Computed values

Compound & Symmetry & Method & Remark & Energy of mixing from HgZnS2 and HgZnSe2 in the Pna21 structure [meV/atom] \\
\hline
Hg$_{4}$Zn$_{4}$Se$_{5}$S$_{3}$ & P1 & r2SCAN+D4 & doubtful: it includes the strain energy of another functional's geometry & 1.638 \\